DFT results

Calculations on La4CuIn12 [Im-3m] with r2SCAN yield a L* value of 87, an a* (CIELAB colour) of 0.00, a yellowness (b*) of 6 and a C* of 6.

Calculations on MgZr3Ir4 [R-3m] with r2SCAN yield a L* value of 70, an a* (CIELAB colour) of 7, a yellowness (b*) of -3 and a C* of 8.